Calculated properties

## 4H-silicon carbide, carbon–silicon divacancy (V$_{C}$–V$_{Si}$), 4H polytype, charge +1, spin 3/2, on the hexagonal site of C and the hexagonal site of Si, about C3v symmetry, nucleus: Si with 3 C at 1.86 to 1.87 Å, 3.27 Å from the atom with the most spin, mean of 3 alike
DD-PBE0 on HSE06 geometries results
remark: a state with opposed spins is lower; not HSE06's ground state; the isotropic part lacks core polarization
²⁹Si Fermi contact term: -1.37 MHz
axial component b of the ²⁹Si hyperfine tensor (A∥ = a + 2b): -0.42 MHz

## AlN(0001) with 75% of the surface Al atoms bearing NH$_{2}$ and 25% bearing NH$_{3}$, reaction N-H* + Ru(dmbd)(CO)3 → N-Ru(CO)3(dmbd·H)* (Ru(dmbd)(CO)3 = tricarbonyl(2,3-dimethylbutadiene)ruthenium), 1.00 nm² cell, gas at 10 Pa
transition-state theory on r²SCAN+rVV10 results
remark: this method missed its lab check on sticking probabilities; includes a surface proton's move; the polar slab has an unscreened field; the product can fall back, so it assumes a further step that takes 1 s; with estimated vibrations
base-10 logarithm of the per-site net rate in s⁻¹ at 150 °C, assuming no competing reactions: -34.4
base-10 logarithm of the per-site net rate in s⁻¹ at 250 °C, assuming no competing reactions: -30.3
base-10 logarithm of the per-site net rate in s⁻¹ at 350 °C, assuming no competing reactions: -27.5
base-10 logarithm of the per-site net rate in s⁻¹ at 450 °C, assuming no competing reactions: -25.5

## EuGe2-type calcium disilicide, r2SCAN structure
GGA-PBEsol results
ρλ along the a axis at constant λ: 27.5 ×10⁻¹⁶ Ω m²
resistivity–mean free path product for transport along c, constant-λ approximation: 49.5 ×10⁻¹⁶ Ω m²
ratio λ/⟨σ⟩ of mean free path to direction-averaged conductivity (constant λ): 32.3 ×10⁻¹⁶ Ω m²

## InCl$_{3}$ adsorbed on the clean Ir(111) surface, coverage 0.98 per nm², reacted: split into InCl2 (on Ir) and Cl (on Ir), 1 In-Cl bond opened
vdW-DF2 results
remark: the same calculation in r2SCAN+rVV10 missed its lab check; counts from the monomer, though the vapour can be largely dimers; other products may be lower
reactive chemisorption energy, gas-phase reference (negative = exothermic): -1.83 eV

## SiMe2(NMe2)2 adsorbed on amorphous SiO2 with 4.1 F per nm², coverage 0.69 per nm², intact
rev-vdW-DF2//r²SCAN+rVV10 results
remark: not checked against measurements; one small patch, and a learned potential made the glass; the surface is metastable, as it has a lower form
adsorption energy (negative if bound): -0.60 eV

## BaCu$_{2}$As$_{2}$ (I4/mmm), r2SCAN structure
GGA-PBEsol results
ρλ along the a axis at constant λ: 12.6 ×10⁻¹⁶ Ω m²
resistivity–mean free path product for transport along c, constant-λ approximation: 20.8 ×10⁻¹⁶ Ω m²
ratio λ/⟨σ⟩ of mean free path to direction-averaged conductivity (constant λ): 14.6 ×10⁻¹⁶ Ω m²

## IrAl (Pm$\bar{3}$m), isolated [110] nanowire with a diameter of 1.21 nm, made, 36 atoms per repeat, as Al18Ir18
PBEsol on rescaled r²SCAN geometries results
remark: not checked against measurements
energy per atom relative to the bulk crystal at 0 K: 0.794 eV/atom
effective surface energy γ$_{eff}$ at 0 K (excess energy per nominal area): 2.86 J m-2

## ZrO$_{2}$ (Pca2₁) doped with Si at 6.25% of the cation sublattice, stress-free, one quasi-random Zr30Si2O64 cell
LDA results
average low-frequency dielectric constant at constant strain: 26.4
static dielectric constant along the long a axis at fixed strain: 19.8
clamped static relative permittivity along b: 28.4
ε$_{33}$^S (static, polar axis c): 31.1

## reaction Ni(CH2CHCH2)(Cp)* + H* → Ni(CH2CHCH2)* + CpH* on Ni/Si-terminated NiSi(010) (axes b < a < c)
rev-vdW-DF2 results
remark: this method missed its lab check; the path may rise further; only an estimate, as no saddle converged
activation barrier with respect to the separately adsorbed reactants: 0.71 eV

## gallium nitride (GaN), Mo substituting for Ga, charge +3, no free-carrier scattering, averaged over directions
HSE06 (partly with r²SCAN force constants) + T-matrix and Boltzmann transport results
remark: the same calculation in r2SCAN missed its lab check on dopants that give free carriers; the defect's scattering is probably a little low; from a small supercell, whose images affect the defect strongly
κ$_{ph}$ (T = 300 K, n$_{def}$ = 1 × 10¹⁷ cm⁻³): 238 W m-1 K-1
lattice component of the thermal conductivity at 300 K with 1 × 10¹⁸ defects per cm³: 233 W m-1 K-1
κ$_{L}$ at 300 K with 1 × 10¹⁹ defects/cm³: 203 W m-1 K-1
lattice thermal conductivity κ$_{L}$ (300 K, 1e20 defects/cm³): 124 W m-1 K-1
lattice thermal conductivity at 300 K for a defect concentration of 1 × 10²¹ cm⁻³: 52.4 W m-1 K-1

## glassy phosphosilicate network of composition Si$_{32}$P$_{4}$O$_{74}$ with 0.125 P atoms per Si, reaction P-O + H2 → P-H + H-O of one molecule with one P-O bond, mean over 3 typical bonds
r²SCAN+rVV10 results
remark: barely checked against measurements; the glass is a bond-switching model; probably about 0.2 eV too low, to judge by coupled cluster on molecules; the H passes by way of another atom; at some sites a higher saddle may lie on the way
TS energy (relative to the isolated molecule and bare glass): 2.30 eV
reaction barrier measured from the molecule's most stable state beside the bond: 2.32 eV

## amorphous InGaZnO$_{4}$ with a low mass density of 5.24 g cm⁻³, O atom (bonded to 2 In and 1 Zn; to 3 In and 1 Zn without the defect; 2.47 Å from the defect) at an O vacancy holding two H (charge +2; as one H on metal and a hydroxyl; the missing O was bonded to 2 In and 2 Zn; nearest metals In at 2.0 Å, In at 2.2 Å, Zn at 2.2 Å, Zn at 2.3 Å and Ga at 3.4 Å)
r²SCAN results
remark: such values missed their lab check; a learned potential made the glass
¹⁷O NMR quadrupolar coupling parameter C_Q: 2.62 MHz
quadrupole asymmetry parameter η: 0.44

## nitrogen-on-oxygen substitutional defect in amorphous indium-gallium-zinc oxide (In:Ga:Zn molar ratio of 5:1:3), at an O site originally bonded to Zn at 1.99 Å, In at 2.08 Å, Zn at 2.12 Å, In at 2.19 Å
r²SCAN results
remark: a learned potential made the glass; not checked against measurements, and a related check on crystals missed; a single hole may be bound too weakly; one site in one model; may include the glass's own relaxation
effective two-electron correlation energy (U_eff): 0.20 eV

## Pd segregant at the Σ3 (111)[1$\bar{1}$0] STGB in bcc Mo, most stable interstitial site, one solute atom per 0.69 nm²
r²SCAN results
remark: this method missed its lab check
segregation energy from substitutional solution in bulk molybdenum (negative when the solute is bound): -0.18 eV

## baddeleyite-type hafnium oxide, interstitial Ru atom, charge +2, spin 1, about Ci symmetry, nucleus: O with 4 Hf at 2.18 to 2.29 Å, 2.64 Å from the atom with the most spin, mean of 2 alike
DD-PBE0 on HSE06 geometries results
remark: the ground state is unsure; the sign means little, as η is near 1
¹⁷O quadrupolar coupling constant C$_{Q}$: 1.34 MHz

## Y5Ge3C (P63/mcm), r2SCAN structure
r²SCAN results
ballistic-limit conductance per cross-sectional area, current crossing the (0001) plane: 0.381 ×10¹⁵ S/m²
ballistic-limit conductance per cross-sectional area, current crossing the (10$\bar{1}$0) plane: 0.136 ×10¹⁵ S/m²
ballistic-limit conductance per cross-sectional area, current crossing the (11$\bar{2}$0) plane: 0.135 ×10¹⁵ S/m²
ballistic-limit conductance per cross-sectional area, current crossing the (10$\bar{1}$1) plane: 0.305 ×10¹⁵ S/m²

## bare TiN(100), reaction [C6H6N]* + Mo(C6H6)2 → [C6H6N]Mo(C6H6)* + C6H6 at a full inhibitor layer of aniline (bound by aniline → C6H6N* + ½ H2; 4.5 per nm²), less one molecule per cell,, 1.78 nm² cell, gas at 10 Pa
transition-state theory on optB88-vdW//r²SCAN+rVV10 results
remark: not checked against measurements; an unconfirmed saddle; other bonds change too; with estimated vibrations
log10 k$_{fwd}$ (k$_{fwd}$ in s⁻¹, adsorbed reactant) at 250 °C: -5.3

## gaseous AlH2I, 10 Pa in 100 Pa of N2
unimolecular rate theory on ωB97M(2)//PBE0-D3(BJ) results
remark: the same calculation in ωB97M-V missed its lab check on main-group rates
decadic logarithm of the overall unimolecular decomposition rate by single-step reactions, in s⁻¹, at 100 °C: -25.4
decadic logarithm of the overall unimolecular decomposition rate by single-step reactions, in s⁻¹, at 200 °C: -17.7
decadic logarithm of the overall unimolecular decomposition rate by single-step reactions, in s⁻¹, at 300 °C: -12.7
decadic logarithm of the overall unimolecular decomposition rate by single-step reactions, in s⁻¹, at 400 °C: -9.2

## gas-phase reaction between MoOCl$_{4}$ and SiH$_{4}$ yielding the addition product MoH(SiH$_{3}$O)Cl$_{4}$
ωB97X-D3(BJ) results
Hirshfeld charge of Mo in the first reactant: 0.82 e
R_Si–H (reacting bond in reactant 2): 1.48 Å
Mayer bond order (MBO) of the reactive Si–H bond in the second reactant: 0.96
Si Hirshfeld charge (reactant 2): 0.29 e

## Ga$_{2}$O$_{3}$ (amorphous), Ga atom (bonded to 4 O and 1 H; to 4 O without the defect; 1.96 Å from the defect) at interstitial H (charge -1; as H on metal; nearest metals Ga at 1.6 Å, Ga at 2.0 Å, Ga at 2.7 Å, Ga at 2.8 Å and Ga at 3.2 Å)
r²SCAN results
remark: not checked against measurements; a learned potential made the glass; usually not the lowest form at this charge; without the cell's charged background, about 0.2 eV higher per unit of positive charge; with the core hole its sign may differ
initial-state contribution to the Ga 1s binding energy shift from the average over Ga atoms in the defect-free film: 0.06 eV
initial-state contribution to the Ga 1s binding energy shift, referenced to the same atom with no defect present: 0.33 eV

## amorphous HfO2 between Ti3AlC(001) electrodes, O atom (bonded to 1 Al at 1.87 Å and 2 Hf at 2.10 to 2.11 Å; bonded to the added Al; 2.0 Å into the amorphous HfO2 from the electrode's outer plane) at Al on Ti's site (in the electrode's outer plane) in a stack
r²SCAN ΔSCF results
remark: atoms' shifts narrowly missed their lab check; one small model of the interface; the stack's own moments are left out; the oxide's binding energies are probably too high
O 1s binding energy relative to the Fermi level, calibrated to one measured line: 531.42 eV

## aqueous reaction H2O + [Si(OH)3(OGa(OH)3)]⁻ → Si(OH)4 + [Ga(OH)4]⁻, undissociated molecules at 1 mol/L in pure water, no explicit solvent
DLPNO-CCSD(T)/CBS//B3LYP-D4 plus ωB97M-V/SMD solvation results
remark: checked against only a few measurements
Gibbs free energy change for the reaction at 25 °C: 18.6 kJ/mol

## alpha-alumina (R$\bar{3}$c), Cl–O defect pair (Cl$_{O}$–O$_{i}$), charge +1, atom: Al with 5 O at 1.76 to 2.04 Å and 1 Cl at 2.30 Å, 2.3 Å from the defect
HSE06 ΔSCF on r²SCAN geometries results
remark: such values missed their lab check, which had only other elements
binding-energy shift of the Al 2p photoemission peak from its position in the defect-free material: 0.77 eV

## gas-phase dissociative ionization e⁻ + ZrCl(NMe2) → Zr(NMe2) + Cl⁺ + 2 e⁻
CCSD(T)//ωB97X-D3(BJ) results
remark: not checked against measurements; a ground state's spin is unsure
thermodynamic energy threshold E$_{thr}$ at 0 K: 17.98 eV

## Ni(C2H5)Cl adsorbed on Al/Ni-terminated NiAl(110)
rev-vdW-DF2 results
nearest-neighbour Ni_ads–Al_surf distance: 2.40 Å
d$_{min}$(Ni_ads-Ni_surf): 2.47 Å
nearest-neighbour C_ads–Al_surf distance: 2.38 Å
nearest-neighbour Cl_ads–Al_surf distance: 2.35 Å
Ni-C bond length of the adsorbed species: 1.92 Å
largest C-H bond length inside the adsorbate: 1.11 Å

## O vacancy with two H inside, in amorphous InGaZnO (cation ratio In:Ga:Zn = 1:3:6), 7 sampled sites that can trap electrons, Fermi level at the conduction band minimum
HSE06 (relaxed in HSE06) results
remark: a learned potential made the glass; not checked against measurements
proportion of sites with equilibrium charge state +2: 86 %
proportion of sites with equilibrium charge state 0: 14 %

## dissociation of adsorbed cyclo[CH(SiCl$_{3}$)CHCHCHCH] into adsorbed Cp and SiCl$_{3}$ on the Si-terminated C49-TiSi$_{2}$(021) surface (lattice parameters a < c < b)
RPBE//rev-vdW-DF2 results
remark: a much lower path may exist; DFT didn't follow the whole path
transition-state energy relative to the gas-phase reactant: 1.81 eV

## orthorhombic molybdenum nickel boride, r2SCAN structure, axes a < b < c
PBEsol + Boltzmann transport with a constant relaxation time results
remark: the same calculation in r2SCAN missed its lab check on Hall coefficients for a constant mean free path
ordinary Hall coefficient R$_{0}$ at 295 K in a weak field parallel to a (negative for electron-like carriers): 4.89 ×10⁻¹⁰ m³/C
weak-field ordinary Hall coefficient at 295 K with the magnetic field along the b axis: -5.73 ×10⁻¹⁰ m³/C
initial slope dρ_H/dB of the ordinary Hall resistivity at 295 K for B ∥ c (negative if electron-like): 1.92 ×10⁻¹⁰ m³/C
directional mean of the ordinary Hall coefficient for ω$_{cτ}$ ≪ 1 at 295 K (R$_{H}$ < 0 for electrons): 0.362 ×10⁻¹⁰ m³/C

## Ar + Rh system (two neutral atoms in free space), lowest electronic state found, relative to the separate atoms
scalar-relativistic ωB97M-V results
remark: not checked against measurements
pair potential V(r) at r = 0.25 Å: 8605.0 eV
pair potential V(r) at r = 0.3 Å: 5721.5 eV
pair potential V(r) at r = 0.35 Å: 3951.5 eV
pair potential V(r) at r = 0.4 Å: 2745.4 eV
pair potential V(r) at r = 0.45 Å: 1969.9 eV
pair potential V(r) at r = 0.5 Å: 1453.1 eV

## gas-phase silylation Ni(tmeda)Cl2 + Si2H6 → Ni(tmeda)(SiH3)Cl + SiH3Cl, tmeda: tetramethylethylenediamine
PBE0-D3(BJ)//ωB97X-D3(BJ) results
remark: not checked against measurements
Δ$_{r}$H(298 K): 55.3 kJ/mol

## reaction RuCp2* + O* → Ru(Cp)* + cyclo[CH(O)CHCHCHCH]* on Ru(0001)
harmonic transition-state theory on rev-vdW-DF2 results
remark: this method missed its lab check on barriers; the path may rise further; only an estimate, as no saddle converged
log10 k$_{fwd}$ (s⁻¹ per site, unit coverages) at 200 °C: -0.5
log10 k$_{fwd}$ (s⁻¹ per site, unit coverages) at 300 °C: 1.7
log10 k$_{fwd}$ (s⁻¹ per site, unit coverages) at 400 °C: 3.3
base-10 logarithm of the per-site reverse rate constant in s⁻¹ at 300 °C and unit coverages: -5.3

## dissociation of adsorbed CH$_{3}$C(O)CHC(CH$_{2}$)O into adsorbed CH$_{3}$CCHC(CH$_{2}$)O and O on the Co/Si-terminated CoSi(100) surface
harmonic transition-state theory on RPBE//rev-vdW-DF2 results
log₁₀ of the forward rate constant k$_{f}$ (s⁻¹) at 200 °C: -1.9
log₁₀ of the forward rate constant k$_{f}$ (s⁻¹) at 300 °C: 0.7
log₁₀ of the forward rate constant k$_{f}$ (s⁻¹) at 400 °C: 2.6
base-10 logarithm of the per-site reverse rate constant in s⁻¹ at 300 °C and unit coverages: 3.0